When LaAlGa2S6 (P4/mmm) is calculated with PBEsol, the formation energy from the elements is -0.6 eV per atom.